We ran r2SCAN on Bi1 O4 V1 (Pnna) and found that its effective electron mass in the b direction is 1.6 mₑ, its effective electron mass in the a direction is 4.0 mₑ and its electron effective mass along c is 7.1 mₑ. When Ni5 O15 Sr6 (R32) is calculated with r²SCAN+U, the me* (∥ ab) is 8.6 mₑ and the electron effective mass along c is 2.7 mₑ. We ran r²SCAN+U on B4 Ni1 O10 Sc2 (P2₁/c) and found that its electron effective mass at 26° from [101] is 5.3 mₑ, its electron effective mass at 13° from [10−1] is 14 mₑ and its effective electron mass in the b direction is 21 mₑ. We ran r2SCAN on Ba1 Ge1 Li2 S2 Se2 (C2) and found that its electron mass in a direction 3° away from the perpendicular to the b–c plane is 0.38 mₑ, its me* at 3° from c is 0.48 mₑ and its effective electron mass in the b direction is 0.49 mₑ. When Ba3 S5 V1 (Pnma) is calculated with r²SCAN+rVV10, the effective electron mass in the b direction is 12 mₑ, the electron effective mass along c is 14 mₑ and the effective electron mass in the a direction is 28 mₑ. When Bi2 Na1 Pa1 S6 (R3) is calculated with r²SCAN+rVV10, the me* (∥ ab) is 16 mₑ and the electron effective mass along c is 12 mₑ. We ran r²SCAN+U on O8 Sr2 V3 (C2/m) and found that its me* at 7° from c is 1.8 mₑ, its effective electron mass in the b direction is 2.5 mₑ and its electron mass in a direction 7° away from the perpendicular to the b–c plane is 7.0 mₑ. We ran r²SCAN+rVV10 on Cl10 Fe1 Gd6 (P-1) and found that its electron effective mass at 13° from [10−1] is 24 mₑ and its effective mass of electrons at an angle of 20° to the crystallographic b axis is 47 mₑ.